Calculated properties

At the r²SCAN+rVV10 with HSE06 band edges level, rhombohedral IrF₃ (011̄2) grown on rhombohedral Al₂O₃ (011̄2), fit 2 shows a valence band step from Al₂O₃ to IrF₃ of 2.25 eV and a conduction band step from Al₂O₃ to IrF₃ of -2.71 eV.

At the r²SCAN+rVV10 with HSE06 band edges level, cubic LaAlO₃ (100) grown on orthorhombic AlGaN₂ (100) [wurtzite (11-20)] shows a valence band step from AlGaN₂ to LaAlO₃ of -1.91 eV and a conduction band step from AlGaN₂ to LaAlO₃ of -1.43 eV.

According to r²SCAN+rVV10 with HSE06 band edges, PbFCl-type BaHBr (101) grown on cubic ZnSe (110) has a valence band step from ZnSe to BaHBr of -1.23 eV and a conduction band step from ZnSe to BaHBr of 0.505 eV.

According to r²SCAN+rVV10 with HSE06 band edges, orthorhombic ScAlO₃ (100) grown on trigonal SiO₂ (101̄1), fit 2 has a valence band step from SiO₂ to ScAlO₃ of 0.608 eV and a conduction band step from SiO₂ to ScAlO₃ of -0.720 eV.

According to r²SCAN+rVV10 with HSE06 band edges, tetragonal AgGaS₂ (101) grown on tetragonal InGaAs₂ (100) [zincblende (110)], fit 4 has a valence band step from InGaAs₂ to AgGaS₂ of -0.794 eV and a conduction band step from InGaAs₂ to AgGaS₂ of 0.918 eV.

At the r²SCAN+rVV10 with HSE06 band edges level, orthorhombic PtO₂ (110) grown on hexagonal MoS₂ (0001) shows a valence band step from MoS₂ to PtO₂ of -1.02 eV and a conduction band step from MoS₂ to PtO₂ of -0.349 eV.

At the r²SCAN+rVV10 with HSE06 band edges level, orthorhombic Ca₂SnO₄ (010) grown on hexagonal WSe₂ (0001) shows a valence band step from WSe₂ to Ca₂SnO₄ of -1.29 eV and a conduction band step from WSe₂ to Ca₂SnO₄ of 1.77 eV.

According to r²SCAN+rVV10 with HSE06 band edges, cubic Rb₂PbCl₆ (110) grown on cubic ZnSe (110) has a valence band step from ZnSe to Rb₂PbCl₆ of -1.54 eV and a conduction band step from ZnSe to Rb₂PbCl₆ of -1.61 eV.

At the r²SCAN+rVV10 with HSE06 band edges level, tetragonal AgInSe₂ (101) grown on cubic Si (110) shows a valence band step from Si to AgInSe₂ of -0.328 eV and a conduction band step from Si to AgInSe₂ of -0.561 eV.

At the r²SCAN+rVV10 with HSE06 band edges level, P-4m2 AlInP2(100) [zincblende (110)] on Pnma Ca3AsN(100) shows a valence band step from Ca₃AsN to AlInP₂ of 0.419 eV and a conduction band step from Ca₃AsN to AlInP₂ of 0.975 eV.

At the r²SCAN+rVV10 with HSE06 band edges level, monoclinic XeF₄ (102̄) grown on tetragonal CuGaSe₂ (110) shows a valence band step from CuGaSe₂ to XeF₄ of -1.92 eV and a conduction band step from CuGaSe₂ to XeF₄ of 1.36 eV.

At the r²SCAN+rVV10 with HSE06 band edges level, orthorhombic Sr₂Nb₂O₇ (010) grown on orthorhombic BaB₂Se₆ (001) shows a valence band step from BaB₂Se₆ to Sr₂Nb₂O₇ of -1.69 eV and a conduction band step from BaB₂Se₆ to Sr₂Nb₂O₇ of -0.229 eV.

According to r²SCAN+rVV10 with HSE06 band edges, tetragonal ScVO₄ (101) grown on tetragonal HgCdTe₂ (100) [zincblende (110)] has a valence band step from HgCdTe₂ to ScVO₄ of -3.08 eV and a conduction band step from HgCdTe₂ to ScVO₄ of 0.628 eV.

At the r²SCAN+rVV10 with HSE06 band edges level, cubic LaAlO₃ (110) grown on cubic CdS (110) shows a valence band step from CdS to LaAlO₃ of -1.31 eV and a conduction band step from CdS to LaAlO₃ of 1.45 eV.

At the r²SCAN+rVV10 with HSE06 band edges level, hexagonal CuAlO₂ (101̄0) grown on hexagonal MoSe₂ (0001) shows a valence band step from MoSe₂ to CuAlO₂ of -0.727 eV and a conduction band step from MoSe₂ to CuAlO₂ of 1.37 eV.

At the r²SCAN+rVV10 with HSE06 band edges level, I41/amd BaCu2O2(001) on P4/nmm ThOS(001) shows a valence band step from ThOS to BaCu₂O₂ of 1.29 eV and a conduction band step from ThOS to BaCu₂O₂ of 2.02 eV.

At the r²SCAN+rVV10 with HSE06 band edges level, F-43m InP(110) on Fm-3m Ba2MgWO6(110) shows a valence band step from Ba₂MgWO₆ to InP of 2.59 eV and a conduction band step from Ba₂MgWO₆ to InP of -0.319 eV.

At the r²SCAN+rVV10 with HSE06 band edges level, zircon-type CaCrO₄ (100) grown on rhombohedral InSe (0001) shows a valence band step from InSe to CaCrO₄ of -3.00 eV and a conduction band step from InSe to CaCrO₄ of -0.565 eV.

According to r²SCAN+rVV10 with HSE06 band edges, orthorhombic FeP₂ (101) grown on cubic ZnSe (100) has a valence band step from ZnSe to FeP₂ of 0.442 eV and a conduction band step from ZnSe to FeP₂ of -0.285 eV.

According to r²SCAN+rVV10 with HSE06 band edges, rhombohedral Bi₂Se₃ (0001) grown on tetragonal CsN₃ (110) has a valence band step from CsN₃ to Bi₂Se₃ of -0.841 eV and a conduction band step from CsN₃ to Bi₂Se₃ of -6.02 eV.

At the r²SCAN+rVV10 with HSE06 band edges level, rhombohedral AlF₃ (011̄2) grown on trigonal Li₂ZrF₆ (101̄0) shows a valence band step from Li₂ZrF₆ to AlF₃ of -1.13 eV and a conduction band step from Li₂ZrF₆ to AlF₃ of 0.635 eV.

According to r²SCAN+rVV10 with HSE06 band edges, monoclinic Ga₄GeO₈ (201̄) grown on hexagonal WSe₂ (0001) has a valence band step from WSe₂ to Ga₄GeO₈ of -4.45 eV and a conduction band step from WSe₂ to Ga₄GeO₈ of -1.62 eV.

According to r²SCAN+rVV10 with HSE06 band edges, rhombohedral SnSb₂Te₄ (0001) grown on hexagonal CdS (112̄0) has a valence band step from CdS to SnSb₂Te₄ of 1.65 eV and a conduction band step from CdS to SnSb₂Te₄ of -0.322 eV.

According to r²SCAN+rVV10 with HSE06 band edges, cubic MgAl₂O₄ (110) grown on spinel Co₃O₄ (110) has a valence band step from Co₃O₄ to MgAl₂O₄ of -1.82 eV and a conduction band step from Co₃O₄ to MgAl₂O₄ of 2.25 eV.